TM run on ZrGaSi2 (space group I4/mmm) finished: average DOS within approximately ±0.2 eV of the Fermi level = 0.543 states/eV per atom, mean Fermi velocity ⟨vF⟩ = 4.888 10⁵ m/s